Computed values

* N2VZr (P-3m1, #164), (0001) in-plane biaxial strain of -4.5%, no out-of-plane cell relaxation: PBE density of electronic states g(E) within roughly 0.2 eV on either side of the Fermi level 0.576 states/eV per atom, ⟨v_F⟩ 3.720 10⁵ m/s
* AgTaP2 (R-3m): LDA density of electronic states g(E) within roughly 0.2 eV on either side of the Fermi level 0.354 states/eV per atom, ⟨v_F⟩ 3.938 10⁵ m/s
* Mo5Nb (Cmmm, #65), (001) in-plane biaxial strain of +2%: r2SCAN density of electronic states g(E) within roughly 0.2 eV on either side of the Fermi level 0.508 states/eV per atom
* C40 VSi2 (P6422), -3% biaxial strain in the (10-10) plane: PBE density of electronic states g(E) within roughly 0.2 eV on either side of the Fermi level 0.536 states/eV per atom, total energy per atom referenced to zero strain 35.07 meV atom⁻¹, mean in-plane normal stress in the tension-positive convention -15.54 GPa